r2SCAN+rVV10 with HSE06 band edges gives Bi_Se in cristobalite-like GeSe2 (I-42d, no. 122) (remark: such peaks were too low in GaN; this method missed its lab check on levels) a peak photon energy emitted if hole capture by the -1 charge state is radiative of 1.14 eV.
r2SCAN with HSE06 band edges predicts that vanadium (V, which isn't a vacancy) on In's site in InAl7N8 (Cm) (an ordered alloy) (remark: such peaks were too low in GaN; this method missed its lab check on levels) has a peak photon energy emitted if hole capture by the 0 charge state is radiative of 1.83 eV.
r2SCAN+rVV10 with HSE06 band edges gives Ni_Al in ordered AlSb0.5As0.5 (P-4m2, no. 115) (an ordered alloy) (remark: such peaks were too low in GaN; this method missed its lab check on levels) an emission peak energy for radiative electron capture in charge state 0 of 0.61 eV.
r2SCAN with HSE06 band edges gives Ir on Nb's site in ferroelectric LiNbO3 (R3c) (remark: such peaks were too low in GaN) an emission peak energy for radiative electron capture in charge state +1 of 1.81 eV.
r2SCAN+rVV10 with HSE06 band edges gives Bi_Mo in alpha-MoTe2 (remark: a charge may not be stable; such peaks were too low in GaN; this method missed its lab check on levels) a peak photon energy emitted if hole capture by the -1 charge state is radiative of 0.48 eV.
r2SCAN with HSE06 band edges predicts that Pt_i in B4C (Cm, no. 8) (remark: a lower state may be missing; such peaks were too low in GaN) has an emission peak energy for radiative electron capture in charge state +1 of 2.47 eV.
r2SCAN+rVV10 with HSE06 band edges predicts that Ti_i in 2H-MoSe2 (P63/mmc, no. 194) (remark: a lower state may be missing; such peaks were too low in GaN) has a peak photon energy emitted if hole capture by the +1 charge state is radiative of 0.87 eV.
r2SCAN with HSE06 band edges + a polaron self-interaction correction gives La on Si's site in Si2CN4 (Aea2) (remark: the carriers may be the host's own; such peaks were too low in GaN; this method missed its lab check on levels) an emission peak energy for radiative electron capture in charge state 0 of 3.09 eV.
r2SCAN with HSE06 band edges gives Ru_i in WO3 (tungsten oxide) (P21/c, no. 14) (remark: a lower state may be missing; an unsure finite-size correction; such peaks were too low in GaN) a peak photon energy emitted if hole capture by the +4 charge state is radiative of 0.80 eV.
r2SCAN with HSE06 band edges gives Sb_Al in ordered Ga0.75Al0.25P (P-43m, no. 215) (an ordered alloy) (remark: such peaks were too low in GaN) an emission peak energy for radiative electron capture in charge state +2 of 0.96 eV.
r2SCAN with HSE06 band edges gives Nb_B in Al7BN8 (Cm, no. 8) (an ordered alloy) (remark: such peaks were too low in GaN) a peak photon energy emitted if hole capture by the +1 charge state is radiative of 1.83 eV.
r2SCAN with HSE06 band edges gives Sb_Al in ordered Ga0.875Al0.125As (F-43m, no. 216) (an ordered alloy) (remark: such peaks were too low in GaN) an emission peak energy for radiative electron capture in charge state +2 of 0.55 eV.
r2SCAN+rVV10 with HSE06 band edges predicts that interstitial Ni in Ge4SeS3 (P-1) (an ordered alloy) (remark: a lower state may be missing; such peaks were too low in GaN) has a peak photon energy emitted if hole capture by the -2 charge state is radiative of 0.76 eV.
r2SCAN with HSE06 band edges predicts that Ti_Zn in ordered Mg0.25Zn0.75Se (P-43m, no. 215) (an ordered alloy) (remark: such peaks were too low in GaN; this method missed its lab check on levels) has a peak photon energy emitted if hole capture by the 0 charge state is radiative of 1.34 eV.
r2SCAN with HSE06 band edges gives Fe_i in ordered In0.25Al0.75As (P-43m, no. 215) (an ordered alloy) (remark: a lower state may be missing; such peaks were too low in GaN) a peak photon energy emitted if hole capture by the 0 charge state is radiative of 1.14 eV.
r2SCAN+rVV10 with HSE06 band edges gives H on S's site in stibnite Sb2S3 (Pnma) (on the 4c site with 3 Sb neighbours at a mean 2.75 Å) (remark: such peaks were too low in GaN; this method missed its lab check on levels) a peak photon energy emitted if hole capture by the -1 charge state is radiative of 0.49 eV.